With SevenNet-0+D3(BJ) (machine-learned potential), we obtain for cubic CSiO4 (F-43m) a lowest optical phonon at the zone centre (negative if imaginary) of -192.1 cm⁻¹.
Calculations on ZrTiTa2Si2 (Amm2) with PET-MAD-S 1.6 (machine-learned potential) yield a lowest optical phonon at the zone centre (negative if imaginary) of -104.9 cm⁻¹.